Formula	Symmetry	System	Method	Remark	DOS within ~0.4 eV of E_F [states/eV per atom]
TiIrO4 (titanium iridium oxide)	Cmmm, #65	v_Ti^0, 24-atom cell	DFT-PBEsol	-	0.550
InBP2	R3m	neutral P-on-B antisite, 28-atom cell	r²SCAN+D3(BJ)	-	0.098
HfTaSi (hafnium tantalum silicide)	Amm2, #38	-	DFT-PBE	doubtful: the average over energy may be far from the value at the Fermi level itself, and can even change the other way	0.675
ordered Al0.75In0.25	R-3m, #166	H_i^0, under -1.5% of biaxial strain in the (111) plane, 36-atom cell	DFT-PBE	-	0.429